Computed values

With DFT (r2SCAN), we obtain for an O atom (bonded to 2 Ga and 2 Zn; 3.07 Å from the defect) at an O vacancy (charge 0; the missing O was bonded to 2 In and 1 Ga; nearest metals In at 1.7 Å, In at 2.3 Å, Ga at 2.4 Å, Ga at 3.1 Å and Zn at 3.5 Å) in amorphous multicomponent oxide with In, Ga and Zn cations in a mole ratio of 3:1:2 (remark: not checked against measurements; a learned potential made the glass; it may ionize in a larger cell; with the core hole its sign may differ) an initial-state O 1s core-level binding energy shift relative to the O average in the defect-free film of 0.44 eV and a change in the atom's initial-state O 1s binding energy on introducing the defect of 0.02 eV.
With DFT (r2SCAN), we obtain for monoclinic Ga₂O₃ (β phase, C2/m) with a substitutional Al density of 9.5×10²⁰/cm³ (2.5% of the Ga lattice sites) (ordered array of neutral impurities, 6 nearest-neighbor O, pure host's r2SCAN lattice, local symmetry Cs, spin-orbit coupling neglected) (remark: not checked against measurements; another form is close in energy, and other methods may prefer it) an Ω_cell × rms electron–dopant matrix element Mkk′ for k and k′ 0.67 Å⁻¹ apart at 1.19 eV from the band edge of 25 eV Å³.
With transition-state theory on HSE06-D3(BJ)//r2SCAN+rVV10 (no better than guessing on published processes), we obtain for the initial uptake of tricarbonyl(trimethylenemethane)ruthenium after the inhibitor acetic acid (100 Pa; a layer with a one-molecule gap in each cell wherever it stays) on wurtzite CoO(0001) with 5.7 bridging OH per nm² (a model of cobalt's native oxide) versus amorphous SiO2 with 4.1 OH per nm² (precursor partial pressure 10 Pa) (remark: r2SCAN+rVV10 missed its lab check on sticking probabilities; first steps on ideal surfaces, not a film's selectivity; one patch of a glass that a learned potential made; the reference surface relaxed to a lower form; the slab has a lower form; this approach missed its lab check on selectivity; uptake on oxidised Co may be too high) a log10 of the uptake rate on oxidised Co over that on SiO₂ at 150 °C of -4.8.
Calculations on the gas-phase dissociative ionization e⁻ + Ir(MeCp)(CO) → Ir(MeCp)⁺ + CO + 2 e⁻ with PBE0-D3(BJ)//ωB97X-D3(BJ) (remark: not checked against measurements; a ground state's spin is unsure) yield a thermochemical onset at 0 K of 9.39 eV.
With r2SCAN+rVV10, we obtain for a freestanding (011)-oriented HfO₂ thin film 8 cation layers thick, cut from the ferroelectric orthorhombic Pca2_1 phase (top and bottom surfaces each losing 3 O per 37 Å² cell and gaining 2 F per O lost, polar direction c) (remark: not checked against measurements) an interlayer spacing between cation layers 7 and 8 (numbered from the positively polarized surface) of 1.674 Å.
With transition-state theory on rev-vdW-DF2//r2SCAN+rVV10 (no better than guessing on published processes), we obtain for the initial uptake of WF6 with no inhibitor on bare TiN(100) versus amorphous Al2O3 with 7.2 OH per nm² (precursor at 10 Pa) (remark: this method missed its lab check on sticking probabilities; first steps on ideal surfaces, not a film's selectivity; one patch of a glass that a learned potential made; the limits are for a further step that takes 1 s or no time; the slab has a lower form; this approach missed its lab check on selectivity; uptake on Al2O3 may be too high; uptake on TiN(100) may be too high) a log₁₀ of uptake rate on TiN(100) over Al₂O₃ (lower limit, 250 °C) of 0.0, a log₁₀ of uptake rate on TiN(100) over Al₂O₃ (lower limit, 400 °C) of 0.0, a log₁₀ of uptake rate on TiN(100) over Al₂O₃ (lower limit, 550 °C) of 0.1, an upper limit of the base-10 logarithm of the uptake rate on TiN(100) relative to Al₂O₃ at 250 °C of 1.1, an upper limit of the base-10 logarithm of the uptake rate on TiN(100) relative to Al₂O₃ at 400 °C of 1.8 and an upper limit of the base-10 logarithm of the uptake rate on TiN(100) relative to Al₂O₃ at 550 °C of 2.3.
With rev-vdW-DF2, we obtain for inward migration of atomic silicon at the (110) surface of molybdenum (1.8 Si atoms/nm², from its most stable site on the surface to that 2.15 to 4.3 Å deep) (remark: not checked against measurements; the saddle leads to a state with a displaced host atom) an attempt frequency ν0 (T = 300 °C) of 1.7e+12 s⁻¹.
Calculations on V_O with NH added, near the amorphous Al₂O₃/amorphous InGaZnO₄ interface (depth in a-Al₂O₃ = 0.4 Å, relative to interface 2) with DFT (r2SCAN) (remark: one site in one model; shallow levels aren't counted; the passivant doesn't stay bonded at the defect; a charge that is stable in HSE06 wasn't tried in r2SCAN) yield a q(EF = E_VBM), a-InGaZnO₄ of 1 e and an equilibrium charge state at EF = EC in a-InGaZnO₄ of 0.00 e.
Calculations on a C atom (bonded to H, N and 2 C; one of 2 alike) of intact adsorbed SiH3(NiPr2) on Ru(0001) with a quarter monolayer of atomic oxygen adsorbed at hcp hollows in a (2×2) arrangement (areal coverage of 0.99 per square nanometer) with r2SCAN+rVV10 (remark: at best metastable, as a reacted form is lower) yield a C-H bond distance of 1.10 Å, a C-N bond distance of 1.48 Å, an interatomic distance between bonded C atoms of 1.53 Å and a height relative to the topmost heavy atom of the surface before adsorption of 3.1 Å.
Calculations on an O atom (bonded to 3 Al at 1.76 to 1.87 Å; 1.2 Å into the amorphous Al2O3 from the interface) in a stack of a-Al₂O₃-coated WSe₂ monolayer with HSE06 on HSE06+D3(BJ) geometries (remark: one small model of the interface) yield a net charge on O from ground-state IAO population analysis of -0.90 e.
With hybrid DFT (HSE06), we obtain for an interstitial O2 molecule in amorphous InGaZnO4 (cooled at 3 K/ps) (remark: a learned potential made the glass; not checked against measurements, and a related check on crystals missed) a standard deviation over sites beside voids of the effective correlation energy U of 0.25 eV.
Calculations on vacancy-mediated migration of tantalum in tetragonal dititanium nitride (Ti₂N) (P4₂/mnm, tetragonal) (occupying the Ti lattice site, associated with a missing Ti atom) with RPBE on r2SCAN geometries (remark: not checked against measurements) yield an impurity–vacancy binding energy (positive if attractive) of 0.19 eV.
Calculations on Si substituting for Ir at the Σ3 (112)[11̄0] symmetric tilt grain boundary in IrAl with the CsCl structure (substitutional at the most open Ir site, one solute per 0.88 nm²) with DFT (r2SCAN) (remark: not checked against measurements) yield a bulk-to-segregation-site energy difference for the solute, substitutional in bulk IrAl as reference (negative = exothermic segregation) of -0.02 eV.
With DFT (r2SCAN), we obtain for an O atom (bonded to 2 Ga and 1 Zn; 3.31 Å from the defect) at an O vacancy (charge +2; the missing O was bonded to 1 Ga and 3 Zn; nearest metals Zn at 2.2 Å, Zn at 2.4 Å, Ga at 2.7 Å, Zn at 2.9 Å and In at 3.5 Å) in amorphous In-Ga-Zn oxide (In:Ga:Zn = 1:2:1) (remark: not checked against measurements; a learned potential made the glass; without the cell's charged background, about 0.2 eV higher per unit of positive charge; with the core hole its sign may differ) an initial-state O 1s core-level binding energy shift relative to the O average in the defect-free film of 0.10 eV and a change in the atom's initial-state O 1s binding energy on introducing the defect of 0.10 eV.
With ωB97M-V//ωB97X-D3(BJ), we obtain for dissociative electron attachment to gas-phase PdO(OH) yielding Pd(OH)⁻ + O (remark: not checked against measurements) a thermochemical onset at 0 K of 1.31 eV.
Calculations on polar Pca2₁ orthorhombic Hf₀.₅Zr₀.₅O₂ ((001)-oriented film at +3% epitaxial strain, biaxial, one Hf₁₆Zr₁₆O₆₄ special quasirandom structure, uniform switching through the t-phase) with DFT (PBEsol) (remark: not checked against measurements; the tetragonal structure is no minimum here, so the path may pass by others) yield a spontaneous polarization Ps (half the switched charge along c) of 41.8 μC cm⁻².